Calculated properties

Within LDA, Cd3 S3 Se1 Zn1 [R3m, No. 160] is found to have a K_0 of 67 GPa.

As2 Br2 O6 Ti1 [P-3, No. 147] was studied in SevenNet-0+D3(BJ) (machine-learned potential), where its K_0 equals 47 GPa.

Within r2SCAN, Al4 Ca1 Rh1 Si2 [P4/mmm, No. 123] is found to have a K_0 of 99 GPa.

Within PBEsol, Ag1 Cu1 Sc1 Y1 [P4mm, No. 99] is found to have a K_0 of 85 GPa.

Within PBEsol, CaCuMgSi2 [I-4m2] is found to have a K_0 of 75 GPa.

Al1 Au2 Cd1 [Cm, No. 8] was studied in PBEsol, where its K_0 equals 113 GPa.

Ir1 Ni1 V6 [Pm-3, No. 200] was studied in HSE06, where its K_0 equals 247 GPa.

Al2 Ga1 Y1 [P4/mmm, No. 123] was studied in MACE-MPA-0 (machine-learned potential), where its K_0 equals 68 GPa.

Within rVV10, Bi2 Ge1 Se6 Si1 [P31m, No. 157] is found to have a K_0 of 28 GPa.

Ni2 Sc1 Zr1 [Amm2, No. 38] was studied in PBEsol, where its K_0 equals 127 GPa.

Within PET-OMAD-S (machine-learned potential), BaSrSi [Pnma] is found to have a K_0 of 27 GPa.

Within PBEsol, Au1 Ga3 Sr2 [P-6m2, No. 187] is found to have a K_0 of 42 GPa.

Nb3IrPd2 [P4/mmm] was studied in HSE06, where its K_0 equals 226 GPa.

Be1 S6 Zn5 [P3m1, No. 156] was studied in PET-MAD-S 1.6 (machine-learned potential), where its K_0 equals 78 GPa.

Within MACE-MPA-0 (machine-learned potential), Ru2 Ta1 V1 [P4/mmm, No. 123] is found to have a K_0 of 224 GPa.

Within MACE-MPA-0 (machine-learned potential), Mg2 Ni3 Sc1 [P4/mmm, No. 123] is found to have a K_0 of 89 GPa.